Formula & Space group & Method & Remark & Result \\
\hline
triclinic zinc cadmium telluride Zn3Cd5Te8 & P1 & DFT-PBEsol & - & energy of mixing from ZnTe and CdTe in the I4/m structure 9.082 meV/atom; hole mass (harmonic mean over directions) 0.278 m_e \\
triclinic zinc cadmium telluride Zn5Cd3Te8 & P1 & SOGGA & doubtful: it includes the strain energy of another functional's geometry & energy of mixing from ZnTe and CdTe in the I4/m structure 9.135 meV/atom \\